DFT results

rhombohedral AgScO2(0001)/orthorhombic Bi2MoO6(100) stack | r2SCAN+rVV10 | work of separation 1.03 J m⁻² | shortest film–substrate distance 2.09 Å | interfacial dipole energy -0.731 eV
monolayer WSSe (Se side down) on Ag(111) | r2SCAN+rVV10 | energy per unit area to separate the interface into unrelaxed slabs 0.607 J m⁻² | interlayer spacing at the contact 2.89 Å | contact work function 4.62 eV | vacuum-level shift ΔE_vac upon sheet adsorption 0.117 eV
AlxGa1−xN (x = 0.25)/InxGa1−xN (x = 0.1875) interface (substrate: ZnO(0001)) | HSE06 with spin–orbit coupling (remark: this method failed a lab check: barrier for holes) | valence-band offset (first layer minus the second layer) -0.308 eV
InxAl1−xAs (x = 0.5625)/GaAs1−xSbx (x = 0.125) interface (substrate: InP(001)) | HSE06 with spin–orbit coupling | conduction-band offset (second layer minus the first layer) -0.233 eV | valence-band offset (first layer minus the second layer) -0.491 eV | calculated energy gap of the first layer 1.29 eV | calculated energy gap of the second layer 0.569 eV
SnIn2ZnN4 (#31), (110) slab | DFT (r2SCAN) | E_surf 1.37 J m⁻²
Ga2AsSb(001)/Au interface | DFT (r2SCAN) | interfacial energy 0.310 J m⁻²
hexagonal CdSe(10-10)/monoclinic As2Te3(001) | r2SCAN+rVV10 with HSE06 band edges | valence-band offset (film minus the substrate) -0.785 eV | conduction-band offset (film minus the substrate) 0.00692 eV
La(001) on YF3(111) (β-YF3 structure) | r2SCAN+rVV10 with HSE06 band edges | φBn 2.63 eV
trigonal BeF2(10-10)/tetragonal AgAuF4(101) stack | r2SCAN+rVV10 | work of separation 0.639 J m⁻² | shortest film–substrate distance 1.60 Å | interfacial dipole energy 0.508 eV
W dissolved in Cu | DFT (r2SCAN) | dγ_SF/dc -0.229 mJ/m² per at.% | solute-free stacking fault energy 51.1 mJ/m² | volume misfit of the solute atom 5.81 Å3
cubic SrF2(110)/tetragonal CaO2(001) | r2SCAN+rVV10 with HSE06 band edges | valence-band offset (film minus the substrate) -3.08 eV | conduction-band offset (film minus the substrate) 0.882 eV
Fm-3m KCl(100) on R-3m CuCrO2(1-102) | r2SCAN+rVV10 | work of separation 0.539 J m⁻² | shortest film–substrate distance 2.52 Å | interfacial dipole energy -1.17 eV
trigonal Ag2F(10-10) deposited on tetragonal LaCuOS(101) | r2SCAN+rVV10 with HSE06 band edges (remark: this method failed a lab check: a barrier's change between two metals on one substrate) | φBn 2.23 eV | φBp 0.626 eV
cubic ZrN(100)/B1 MgO(100) stack | r2SCAN+rVV10 | shortest film–substrate distance 2.43 Å | interfacial dipole energy 0.896 eV
W4V4Ti3ScB8C4 (#38) | DFT (r2SCAN) | V/N 10.2 Å³/atom
Amm2 BaTiO3(010) on I41/amd TaBO4(100) | r2SCAN+rVV10 with HSE06 band edges | valence-band offset (film minus the substrate) -0.507 eV | conduction-band offset (film minus the substrate) -2.29 eV
tetragonal Zr5Te4(110) deposited on cubic NaBr(100) | r2SCAN+rVV10 with HSE06 band edges (remark: this method failed a lab check: a barrier's change between two metals on one substrate) | φBn 1.42 eV | φBp 3.92 eV
Rh(001) on LaGaO3(120) (orthorhombic perovskite structure) | r2SCAN+rVV10 with HSE06 band edges | φBn 2.56 eV
C2/m TaSb2(001) on Fm-3m KBr(110) | r2SCAN+rVV10 (remark: this method failed a lab check: work of separation) | work of separation 0.323 J m⁻²
trigonal ZrS2(0001)/orthorhombic Ca2SnO4(010) stack | r2SCAN+rVV10 | work of separation 0.863 J m⁻² | shortest film–substrate distance 2.02 Å | interfacial dipole energy 3.08 eV
rhombohedral LaAlO3(01-12)/tetragonal Si3Ge(110) [diamond structure (100)] stack, lattice match 3 | r2SCAN+rVV10 | shortest film–substrate distance 1.64 Å
YKC3 (#59) | DFT (r2SCAN) | enthalpy of formation -0.15 eV per atom
cubic Ca(111)/hexagonal Ti2AlC(0001) stack | r2SCAN+rVV10 | work of separation 2.11 J m⁻² | shortest film–substrate distance 3.04 Å | V_CPD -1.82 eV
K2RbCsGe9 (#107) | r2SCANh | net magnetization 0.00 μ_B/atom
rhombohedral La4Ti3O12(01-12)/InSe(0001) (P6_3/mmc) stack | r2SCAN+rVV10 | work of separation 0.354 J m⁻² | shortest film–substrate distance 3.08 Å | interfacial dipole energy -0.280 eV
cubic GaSb(100)/cubic KMnF3(100) stack | r2SCAN+rVV10 | work of separation 0.597 J m⁻² | shortest film–substrate distance 2.01 Å | interfacial dipole energy 1.12 eV
MoNb3B8 (#191) | DFT (r2SCAN) | D_calc 7.01 g/cc | formation energy ΔEcp relative to the most competing phases 62 meV per atom | cohesive energy 6.84 eV per atom | electronic density of states at the Fermi level N(EF) 0.39 per eV per atom
cubic TiN(100) deposited on tetragonal Bi2OS2(001) | r2SCAN+rVV10 with HSE06 band edges (remark: this method failed a lab check: a barrier's change between two metals on one substrate) | φBp 1.38 eV
Fm-3m SrF2(111) on P21/m TiS3(001) | r2SCAN+rVV10 with HSE06 band edges | valence-band offset (film minus the substrate) -3.83 eV | conduction-band offset (film minus the substrate) 4.16 eV
PdBa4N2Br (#166) | r2SCAN+rVV10 | shear modulus G 13 GPa | E-modulus 36 GPa
cubic Ge(100)/orthorhombic SrHfO3(010) | r2SCAN+rVV10 with HSE06 band edges | valence-band offset (film minus the substrate) 4.31 eV | conduction-band offset (film minus the substrate) -0.761 eV [lab value: the interface of SrHfO3 with Ge: valence band offset 3.27 eV (Ge's edge is the higher)]
RhCoFeMn (#216) | DFT (r2SCAN) | calculated band gap Eg 0.00 eV